Computed values

Formula, Symmetry, System, Theory, Remark, Result
nitrogen incorporated in place of oxygen in an amorphous In-Zn-O network (In-to-Zn ratio of 1 to 1), -, "at an O site originally bonded to Zn at 1.96 Å, In at 2.09 Å, In at 2.14 Å, Zn at 2.22 Å, Fermi level at the conduction band minimum, against ½N2 and ½O2", HSE06, "a learned potential made the glass; not checked against measurements, and a related check on crystals missed; a single hole may be bound too weakly; one site in one model", formation energy (charge 0) 4.58 eV
gas-phase reaction Ru(CH3)Cp(CO)2 → Ru(CH3)(CO)2 + Cp, -, -, ωB97M(2)//PBE0-D3(BJ), not checked against measurements; far from the other functionals, reaction enthalpy at 298 K 466.7 kJ/mol
gas-phase dissociation GeCl2(py) → GeCl2 + pyridine, -, py: pyridine, ωB97M-V//ωB97X-D3(BJ), not checked against measurements, bond dissociation energy at 0 K 0.96 eV
amorphous ternary oxide containing gallium and zinc in a mole ratio of 1 to 2, -, "Zn atom (neighbours O at 1.90, 1.95, 2.02 and 2.08 Å; nearest metal Zn at 2.99 Å; 4.97 Å from the defect) at an O vacancy (charge +1; the missing O was bonded to 2 Ga and 2 Zn; nearest metals Ga at 1.7 Å, Zn at 2.4 Å, Zn at 2.7 Å, Ga at 2.9 Å and Zn at 3.3 Å)", HSE06 on r2SCAN geometries, not checked against measurements; a learned potential made the glass; it may ionize in a larger cell; the isotropic part lacks core polarization; this form is never the stable one in HSE06, isotropic ⁶⁷Zn hyperfine coupling 3.8 MHz; principal ⁶⁷Zn hyperfine value (smallest in size) 3.6 MHz; principal ⁶⁷Zn hyperfine value (middle in size) 3.7 MHz; principal ⁶⁷Zn hyperfine value (largest in size) 4.2 MHz
the reaction CH3CNCH3* + O* → CH3NCCH2* + OH* on Cu(111), -, -, harmonic transition-state theory on rev-vdW-DF2, this method missed its lab check on barriers, "log10 of the forward rate constant in s⁻¹ (200 °C, per site at unit coverages) 5.9; log10 of the forward rate constant in s⁻¹ (300 °C, per site at unit coverages) 6.9; log10 of the forward rate constant in s⁻¹ (400 °C, per site at unit coverages) 7.6; log10 of the backward rate constant in s⁻¹ (300 °C, per site at unit coverages) 9.4"
P-4m2 phase of Si3Ge with arsenic substituted for 6.25% of its germanium atoms (7.5×10²⁰ dopants per cm³), -, "neutral dopants arranged periodically in an ordered alloy, fixed undoped r2SCAN cell, without spin-orbit interaction", LAK on r2SCAN geometries, not checked against measurements, "dopant scattering potential for electrons (rms matrix element times cell volume, between states 0.57 Å⁻¹ apart and 0.21 eV from the band edge) 23 eV Å³"
wurtzite GaN co-doped with Mg (25% of cation sites) and Mo (8.33% of cation sites), -, "σ = 0, single SQS configuration, Ga32Mg12Mo4N48", HSE06, not checked against measurements, electromechanical coupling kt² 2.7 %
the reaction Ru(OH)* + H* → Ru* + H2O* on Al-terminated RuAl(100), -, -, optB88-vdW//rev-vdW-DF2, this method puts whole depositions too far uphill, reaction energy (each species adsorbed separately) 0.59 eV
HfZrO4, "Pc, No. 7", "V_O-H_i associate, polar orthorhombic phase, Hf and Zr in alternate (001) planes, charge -2, spin 1/2, on the O site with 1 Hf and 2 Zr at a mean 2.11 Å, about C1 symmetry, nucleus: Zr with 1 H at 1.99 Å and 6 O at 2.12 to 2.48 Å, with the most spin", DD-PBE0 on HSE06 geometries, "hardly checked against measurements for such a metal; the orbital term is left out, and may be large; the isotropic part lacks core polarization", axial ⁹¹Zr hyperfine coupling b (A∥ = a + 2b) -13.7 MHz
anatase TiO2 with 1 Pb for Ti and 1 O vacancy in 16 formula units, -, "lowest arrangement found, stress-free, space group Pm, the ideal anatase cell's axes a ≤ b, single domain at 0 K and fixed strain", r2SCAN+rVV10 with PBEsol's Born charges and ε∞, "this method missed its lab check; functionals disagree over twofold along one direction; the cell is polar, so this may be a frozen ferroelectric's response", mean static permittivity 54.5; static permittivity along a 46.6; static permittivity along b 90.7; static permittivity along c 26.3
Ge, -, "P_i, q = +1, defect density 1×10²⁰ cm⁻³, without phonon-carrier scattering", r2SCAN + T-matrix and Boltzmann transport, this method missed its lab check on dopants that give free carriers, reduction of the lattice thermal conductivity at 300 K 65 %; added thermal resistivity at 300 K 31 m K/kW
gas-phase dissociative ionization e⁻ + SiHMe(OEt)2 → SiH(OEt)2⁺ + CH3 + 2 e⁻, -, -, ωB97M-V//ωB97X-D3(BJ), not checked against measurements, thermochemical threshold energy at 0 K 10.16 eV
Si(110):H with one Si–H bond per top-layer atom, -, "AsH3 adsorbed, 1.25 nm² periodic slab model", optB88-vdW//r2SCAN+rVV10, not checked against measurements, molecular adsorption energy (negative if bound) -0.21 eV
the aqueous equilibrium [Ga(H2O)6]³⁺ + CHN4⁻ ⇌ [Ga(CHN4)(H2O)5]²⁺ + H2O, -, "ligand, in any protonation state: tetrazolate", LC-ωPBE-D3(BJ)/SMD//B3LYP-D4 with no outer waters, the same calculation in ωB97M-V/SMD missed its lab check; the method's mean absolute error on like measurements is 8.8 log units, log10 of the binding constant at 25 °C 10.5
"(Lu, Ta)-codoped t-ZrO2 (P42/nmc) with dopants on 3.12% and 3.12% of cation sites, respectively", -, "σ = 0, single SQS configuration, Zr30LuTaO64", HSE06, the same calculation in r2SCAN+rVV10 missed its lab check; functionals disagree widely, mean static permittivity (at fixed strain) 87.7; lowest principal static permittivity (at fixed strain) 22.2; middle principal static permittivity (at fixed strain) 97.3; highest principal static permittivity (at fixed strain) 143.8
amorphous Ga2O3, -, "O atom (bonded to 3 Ga; 3.15 Å from the defect) at interstitial H (charge -1; as H on metal; nearest metals Ga at 1.6 Å, Ga at 2.1 Å, Ga at 2.8 Å, Ga at 2.8 Å and Ga at 3.5 Å)", LAK on r2SCAN geometries, such values missed their lab check; a learned potential made the glass; usually not the lowest form at this charge, quadrupole coupling C_Q of ¹⁷O 5.35 MHz